Simulation summary

When RuAs2(001) deposited on ZnO(10-10) is calculated with r2SCAN+rVV10, the work of separation is 1.68 J/m², the minimum interfacial distance is 1.97 angstrom and the interfacial dipole is 0.266 eV.
We ran r2SCAN+rVV10 with HSE06 band edges on SiC(111)B [F-43m] deposited on KCuO2(110) and found that its VBO (SiC − KCuO2) is 1.44 eV and its CBO (SiC − KCuO2) is 0.724 eV.
When tetragonal GeO2(100) deposited on Bi2Se3O10(11-1) is calculated with r2SCAN+rVV10 with HSE06 band edges, the VBO (GeO2 − Bi2Se3O10) is -0.776 eV and the CBO (GeO2 − Bi2Se3O10) is -1.72 eV.
We ran r2SCAN+rVV10 with HSE06 band edges on SrCN2(01-12) deposited on InSb(110) and found that its VBO (SrCN2 − InSb) is -1.27 eV and its CBO (SrCN2 − InSb) is 3.05 eV.